ZnCa$_{2}$NSb (P2$_{1}$/m, monoclinic) was studied in optB88-vdW (remark: doubtful: it includes the strain energy of another functional's geometry), where its E$_{f}$ equals -0.9 eV per atom.